Computed values

formula, space group, method, result
Na3LiPu3S8, R-3m, r²SCAN, computed band gap 0.6 eV
K2NiFe(CN)6, Fm-3m, r²SCAN, local magnetic moment on Ni 1.68 μB; local magnetic moment on N 0.03 μB